Computed values

Crystal	System	Method	Remark	Adsorption energy for molecular (undissociated) adsorption, negative if favourable [eV]
amorphous SiO2 with 4.1 OH/nm²	thiophene adsorbed, surface cell area 1.45 nm²	rev-vdW-DF2//r²SCAN+rVV10	not checked against measurements; one patch of a glass that a learned potential made; the reference surface relaxed to a lower form; the slab has a lower form	-0.65
clean (0001) facet of Ru	NH3 adsorbed on a full inhibitor layer of bis(dimethylamino)dimethylsilane (bound by SiMe2(NMe2)2 → SiC6H17N2* + ½ H2; 1.9 per nm²), surface cell area 1.57 nm²	optB88-vdW//r²SCAN+rVV10	r2SCAN+rVV10 missed its lab check on layers' densities and losses; the reference surface relaxed to a lower form	-0.46